Calculated properties

compound  method  remark  result
TlBiTe₂(101̄1) grown on ZnAs₂(010)  r2SCAN+rVV10  -  interfacial work of separation 0.578 J m-2; shortest nearest-neighbor distance across the interface 2.61 Å; potential step due to the interface dipole -0.841 eV
ZrSe₂(0001) grown on Mg₄Nb₂O₉(0001)  r2SCAN+rVV10  -  interfacial work of separation 0.366 J m-2; shortest nearest-neighbor distance across the interface 2.88 Å; potential step due to the interface dipole -0.0140 eV
WSe₂(0001) grown on hexagonal GaN(0001)A  r2SCAN+rVV10  -  interfacial work of separation 0.608 J m-2; shortest nearest-neighbor distance across the interface 2.82 Å; potential step due to the interface dipole -0.00392 eV
BaZrO₃(110) grown on CsGeI₃(112̄0)  r2SCAN+rVV10  -  interfacial work of separation 0.375 J m-2; shortest nearest-neighbor distance across the interface 3.07 Å; potential step due to the interface dipole -0.0431 eV
Mo₅Si₃(110) grown on Hf₃Si₂(100)  r2SCAN+rVV10  -  interfacial work of separation 4.25 J m-2; shortest nearest-neighbor distance across the interface 2.40 Å; work function difference (Mo₅Si₃ minus Hf₃Si₂) 1.08 eV
V₂AlC(0001) grown on AgCoO₂(0001)  r2SCAN+rVV10  this method failed a lab check: work of separation  interfacial work of separation 2.88 J m-2
F-43m BeS(110) on C2/m SrBi2O4(100)  r2SCAN+rVV10  -  interfacial work of separation 0.427 J m-2; shortest nearest-neighbor distance across the interface 1.56 Å; potential step due to the interface dipole 2.18 eV
I41md TaP(101) on I41/amd LuPO4(100)  r2SCAN+rVV10  this method failed a lab check: work of separation  interfacial work of separation 1.32 J m-2
Ba₃SnO(110) grown on As₂Se₃(010)  r2SCAN+rVV10  this method failed a lab check: work of separation  interfacial work of separation 1.19 J m-2
Zn(0001) grown on RhSi(110)  r2SCAN+rVV10  -  interfacial work of separation 1.84 J m-2; shortest nearest-neighbor distance across the interface 2.37 Å; work function difference (Zn minus RhSi) -0.736 eV
Fe₂B(101) grown on NbAu₂(112̄0)  r2SCAN+rVV10  -  interfacial work of separation 3.71 J m-2; shortest nearest-neighbor distance across the interface 2.28 Å; work function difference (Fe₂B minus NbAu₂) -0.928 eV
F-43m ZnS(110) on I-42d CuAlS2(110)  r2SCAN+rVV10  -  interfacial work of separation 1.42 J m-2; shortest nearest-neighbor distance across the interface 2.26 Å; potential step due to the interface dipole -0.293 eV
HoNiSb(110) grown on CuInS₂(110)  r2SCAN+rVV10  -  interfacial work of separation 1.45 J m-2; shortest nearest-neighbor distance across the interface 2.29 Å; potential step due to the interface dipole -1.16 eV
Mo₂GaC(101̄0) grown on body-centered cubic W(110)  r2SCAN+rVV10  -  interfacial work of separation 3.91 J m-2; shortest nearest-neighbor distance across the interface 2.27 Å; work function difference (Mo₂GaC minus W) -0.749 eV
AlGaAs₂(100) [zincblende (110)] grown on cubic GeTe(100)  r2SCAN+rVV10  -  interfacial work of separation 0.581 J m-2; shortest nearest-neighbor distance across the interface 2.54 Å; potential step due to the interface dipole 0.299 eV
CuTe(001) grown on rhombohedral Al₂O₃(0001)  r2SCAN+rVV10  this method failed a lab check: work of separation  interfacial work of separation 0.438 J m-2
LaCuOS(001) grown on Sr₂Sn(001)  r2SCAN+rVV10  -  interfacial work of separation 1.87 J m-2; shortest nearest-neighbor distance across the interface 2.47 Å; potential step due to the interface dipole 1.95 eV
TaN(101̄1) [P6̄2m] grown on Pd₅B₂(100)  r2SCAN+rVV10  -  interfacial work of separation 2.72 J m-2; shortest nearest-neighbor distance across the interface 2.06 Å; work function difference (TaN minus Pd₅B₂) -0.792 eV
Nb₂GaC(0001) grown on TaC(100)  r2SCAN+rVV10  -  interfacial work of separation 4.02 J m-2; shortest nearest-neighbor distance across the interface 2.25 Å; work function difference (Nb₂GaC minus TaC) 1.17 eV
ZrSe₂(0001) grown on CaGa₂As₂(101̄4)  r2SCAN+rVV10  -  interfacial work of separation 0.548 J m-2; shortest nearest-neighbor distance across the interface 2.75 Å; potential step due to the interface dipole 1.45 eV
PtGe₂(110) grown on Sb(0001)  r2SCAN+rVV10  -  interfacial work of separation 0.550 J m-2; shortest nearest-neighbor distance across the interface 2.72 Å; work function difference (PtGe₂ minus Sb) 0.263 eV
Pn-3m Cu2O(111) on P63/mmc MoSe2(0001)  r2SCAN+rVV10  -  interfacial work of separation 0.544 J m-2; shortest nearest-neighbor distance across the interface 2.60 Å; potential step due to the interface dipole 0.553 eV
KZnF₃(100) grown on LaAsTe(001)  r2SCAN+rVV10  -  interfacial work of separation 1.27 J m-2; shortest nearest-neighbor distance across the interface 2.50 Å; potential step due to the interface dipole -0.940 eV
PtS(101) grown on Cs₂TeBr₆(100)  r2SCAN+rVV10  -  interfacial work of separation 0.395 J m-2; shortest nearest-neighbor distance across the interface 2.58 Å; potential step due to the interface dipole 2.04 eV
NbP(101) grown on cubic CdSe(110)  r2SCAN+rVV10  this method failed a lab check: work of separation  interfacial work of separation 1.67 J m-2
Sn(100) on Al-ended Ti2AlN(0001) (211 MAX structure)  r2SCAN+rVV10  -  interfacial work of separation 1.55 J m-2; work of adhesion (lesser of the work of separation and twice the metal surface energy) 1.19 J m-2; angle of contact 0 °; equilibrium interface separation deq 2.57 Å
TlBr(110) grown on GaAs(110)  r2SCAN+rVV10  -  interfacial work of separation 0.549 J m-2; shortest nearest-neighbor distance across the interface 2.63 Å; potential step due to the interface dipole -0.917 eV
MnF₂(100) grown on rhombohedral Al₂O₃(011̄2)  r2SCAN+rVV10  -  interfacial work of separation 1.84 J m-2; shortest nearest-neighbor distance across the interface 1.75 Å; potential step due to the interface dipole 0.869 eV
Ga(111) grown on Ru(101̄1)  r2SCAN+rVV10  -  interfacial work of separation 4.34 J m-2; shortest nearest-neighbor distance across the interface 2.57 Å; work function difference (Ga minus Ru) -0.695 eV
PbF₂(110) grown on AlAs(110)  r2SCAN+rVV10  -  interfacial work of separation 1.43 J m-2; shortest nearest-neighbor distance across the interface 1.74 Å; potential step due to the interface dipole -1.65 eV
PtCoO₂(011̄2) grown on PbZrO₃(001)  r2SCAN+rVV10  this method failed a lab check: work of separation  interfacial work of separation 1.98 J m-2
Ta₂Se(001) grown on TaNi₂(001)  r2SCAN+rVV10  -  interfacial work of separation 1.41 J m-2; shortest nearest-neighbor distance across the interface 2.21 Å; work function difference (Ta₂Se minus TaNi₂) -1.21 eV